First-principles data

YHf2Ga2 in P4/mbm was studied in r2SCAN, where its 450 nm reflectance equals 40 %, its 550 nm reflectance equals 42 %, its 633 nm reflectance equals 46 % and its 650 nm reflectance equals 47 %.
Within r2SCAN, LaCu$_{2}$InSi in P4/nmm is found to have a 450 nm reflectance of 47 %, a 550 nm reflectance of 49 %, a 633 nm reflectance of 48 % and a 650 nm reflectance of 48 %.
Within r2SCAN, Y$_{3}$RhPt$_{2}$ZnIn$_{2}$ in Amm2 is found to have a 450 nm reflectance of 50 %, a 550 nm reflectance of 40 %, a 633 nm reflectance of 47 % and a 650 nm reflectance of 48 %.
Within r2SCAN, Mg2Pt2Ga3 in C2/m is found to have a 450 nm reflectance of 53 %, a 550 nm reflectance of 56 %, a 633 nm reflectance of 60 % and a 650 nm reflectance of 60 %.
CaMg$_{2}$Ir in Pnma was studied in r2SCAN, where its 450 nm reflectance equals 53 %, its 550 nm reflectance equals 55 %, its 633 nm reflectance equals 57 % and its 650 nm reflectance equals 57 %.
Au5Zn5Al2 in R-3m was studied in r2SCAN, where its 450 nm reflectance equals 74 %, its 550 nm reflectance equals 74 %, its 633 nm reflectance equals 74 % and its 650 nm reflectance equals 74 %.
Within r2SCAN, Ca2Au3Zn4Sn in P-4m2 is found to have a 450 nm reflectance of 66 %, a 550 nm reflectance of 71 %, a 633 nm reflectance of 66 % and a 650 nm reflectance of 65 %.
Within r2SCAN, Y2RhCuAl4 in Amm2 is found to have a 450 nm reflectance of 49 %, a 550 nm reflectance of 54 %, a 633 nm reflectance of 54 % and a 650 nm reflectance of 55 %.
Within r2SCAN, La$_{2}$Zn$_{3}$Sn$_{3}$ in Pmmm is found to have a 450 nm reflectance of 66 %, a 550 nm reflectance of 69 %, a 633 nm reflectance of 69 % and a 650 nm reflectance of 69 %.
Ca$_{2}$MgNi$_{4}$P$_{3}$ in P-4m2 was studied in r2SCAN, where its 450 nm reflectance equals 36 %, its 550 nm reflectance equals 49 %, its 633 nm reflectance equals 54 % and its 650 nm reflectance equals 54 %.
Within r2SCAN, Ca$_{3}$Cu$_{2}$Ga$_{9}$ in Immm is found to have a 450 nm reflectance of 61 %, a 550 nm reflectance of 62 %, a 633 nm reflectance of 63 % and a 650 nm reflectance of 63 %.
Sc4Pd5Pt4 in I4/m was studied in r2SCAN, where its 450 nm reflectance equals 53 %, its 550 nm reflectance equals 50 %, its 633 nm reflectance equals 54 % and its 650 nm reflectance equals 54 %.